Crystal & Symmetry & Functional & Cohesive energy (E$_{coh}$) [eV per atom] & observed \\
\hline
Ga$_2$GeMgN$_4$ & No. 25 & AFQMC & 4.482 & - \\
CsRbSiH6 & F-43m & AFQMC & 2.531 & - \\
CaB2SiO6 & R-3 & AFQMC & 6.464 & - \\
H$_3$Li$_3$N$_2$ & No. 6 & AFQMC & 3.259 & - \\
BaC$_2$MgO$_6$ & No. 148 & AFQMC & 5.834 & - \\
CaSeSrTe & No. 160 & AFQMC & 4.238 & - \\
CaO$_6$PbS & No. 149 & AFQMC & 4.188 & - \\
Ca2ZnF6 & P-3m1 & AFQMC & 4.646 & - \\
Cs$_2$Cu$_2$SSe & No. 38 & AFQMC & 3.270 & - \\
ZnS & R-3m & AFQMC & 3.053 & ZnS (zinc blende, F-43m): cohesive energy 609 kJ/mol \\
Se$_2$Te & No. 5 & AFQMC & 2.542 & - \\
AlAsS$_4$ & No. 82 & AFQMC & 3.668 & - \\
RbKH2Cl4 & I422 & AFQMC & 2.914 & - \\
B3As2Sb & P-4m2 & AFQMC & 4.407 & - \\
AlClS & No. 156 & AFQMC & 4.176 & - \\
AuGaS$_2$ & No. 166 & AFQMC & 3.620 & - \\